Computed values

At the OFR2 level, Pd3Ag2Sn [Cmmm] shows a D(E) averaged from about 0.2 eV below to about 0.2 eV above EF of 0.278 states/eV per atom.
At the TM level, TlUF6 [R-3] shows a net magnetization of 0.12 μB per atom.
According to r²SCAN+SOC, Al3Cu3Ag [No. 107] has a D(E) averaged from about 0.2 eV below to about 0.2 eV above EF of 0.194 states/eV per atom.
At the DFT (LDA) level, Y4Bi2Se9 [P-1] (on the lattice of Bi2Sb4Se9) shows a theoretical electronic band gap of 1.40 eV.